{"compound": "glassy Hf₁₂.₅Al₂₅O₆₂.₅", "system": "carbon dopant on an oxygen site, ⟨…⟩ over sites", "method": "DFT-HSE06", "remark": "this method failed its lab check; a learned potential made the glass", "U_eff = E(q+1) + E(q−1) − 2E(q) at q = +1 [eV]": 0.26, "U_eff = E(q+1) + E(q−1) − 2E(q) at q = 0 [eV]": 0.53, "U_eff = E(q+1) + E(q−1) − 2E(q) at q = -1 [eV]": 0.13}
{"compound": "amorphous Ga2O3", "system": "Pt on Ga's site, mean over sites", "method": "DFT-HSE06", "remark": "this method failed its lab check; a learned potential made the glass", "U_eff = E(q+1) + E(q−1) − 2E(q) at q = 0 [eV]": 0.37, "U_eff = E(q+1) + E(q−1) − 2E(q) at q = -1 [eV]": 1.76, "U_eff = E(q+1) + E(q−1) − 2E(q) at q = -2 [eV]": -0.52}
{"compound": "amorphous AlN", "system": "Fe on Al's site, mean over sites", "method": "DFT-HSE06", "remark": "this method failed its lab check in oxides; a learned potential made the glass", "U_eff = E(q+1) + E(q−1) − 2E(q) at q = 0 [eV]": 1.67, "U_eff = E(q+1) + E(q−1) − 2E(q) at q = -1 [eV]": 1.62}
{"compound": "glassy Hf₁₆.₆₇Si₁₆.₆₇O₆₆.₆₇", "system": "silicon-on-hafnium antisite, ⟨…⟩ over sites", "method": "DFT-HSE06", "remark": "this method failed its lab check; a learned potential made the glass; only 2 of 6 sites gave a value", "U_eff = E(q+1) + E(q−1) − 2E(q) at q = -1 [eV]": -1.23}
{"compound": "glassy Si₃₃.₃₃O₆₆.₆₇", "system": "iridium dopant on a silicon site, ⟨…⟩ over sites", "method": "DFT-HSE06", "remark": "this method failed its lab check; a learned potential made the glass; HSE06 spreads holes too much in silica", "U_eff = E(q+1) + E(q−1) − 2E(q) at q = 0 [eV]": 2.51, "U_eff = E(q+1) + E(q−1) − 2E(q) at q = -1 [eV]": 2.05}
{"compound": "glassy Si₄₀N₄₀O₂₀", "system": "oxygen self-interstitial, ⟨…⟩ over sites", "method": "DFT-HSE06", "remark": "this method failed its lab check in oxides; a learned potential made the glass; only 1 of 6 sites gave a value", "U_eff = E(q+1) + E(q−1) − 2E(q) at q = 0 [eV]": 2.38}
{"compound": "glassy Zr₁₈.₁₈Al₁₈.₁₈O₆₃.₆₄", "system": "germanium dopant on an aluminum site, ⟨…⟩ over sites", "method": "DFT-HSE06", "remark": "this method failed its lab check; a learned potential made the glass", "U_eff = E(q+1) + E(q−1) − 2E(q) at q = 0 [eV]": -1.43}
{"compound": "glassy Ta₂₈.₅₇O₇₁.₄₃", "system": "nitrogen dopant on an oxygen site, ⟨…⟩ over sites", "method": "DFT-HSE06", "remark": "this method failed its lab check; a learned potential made the glass", "U_eff = E(q+1) + E(q−1) − 2E(q) at q = 0 [eV]": -0.48}